Calculated properties

Crystal & Case & Method & Remark & ¹⁷O quadrupolar coupling constant C_Q [MHz] & EFG asymmetry parameter η \\
\hline
a-InGaZnO$_{4}$ obtained at a quenching rate of 270 K ps⁻¹ & O atom (bonded to 3 In at 2.04 to 2.08 Å), quenched sample no. 2, free of defects & r²SCAN & such values missed their lab check; a learned potential made the glass & 4.54 & 0.14 \\